DFT results

crystal  case  method  average length of the stretching bonds [angstrom]
α-cristobalite SiO2(101) with a single-silanol density of 4.9 nm⁻²  band of the Si-O stretch of OH bonded to Si (mixed with the bend of OH bonded to Si; motion of the slab's own bonds; 5 modes per cell) at the reacting site before the step O-SiMe3* + HfCl4 → O-HfCl3* + SiMe3Cl (earlier: SiMe3(NMe2) binds at O-H and loses NMe2 as HNMe2), 1.6 nm² surface cell  rev-vdW-DF2  1.644